First-principles data

PET-OMat-S+D3(BJ) (machine-learned potential) run on trigonal AlPSiS (P3m1, trigonal) finished: bulk modulus = 42 GPa